DFT results

CeB₄ in No. 127 by optB86b-vdW -> net spin moment 0.00 μB per atom
hexagonal close-packed Lu by r²SCAN+rVV10 -> net spin moment 0.57 μB per atom
AlB2-type CrB₂ by rev-vdW-DF2 (remark: in its own antiferromagnetic order) -> net spin moment 0.00 μB per atom
perovskite KCuF3 in I4/mcm by r²SCAN-L (remark: in its own antiferromagnetic order) -> net spin moment 0.00 μB per atom
BaMn₂P₂ in No. 139 by r²SCAN+rVV10 (remark: in its own antiferromagnetic order) -> net spin moment 0.00 μB per atom
CeMoO₄Cl in No. 7 by revPBE -> net spin moment 0.14 μB per atom
NbFeSb in No. 216 by PBE+D3 -> net spin moment 0.00 μB per atom
NaCl-type SmTe, 4f states included as valence states by DFT-LDA -> net spin moment 2.96 μB per atom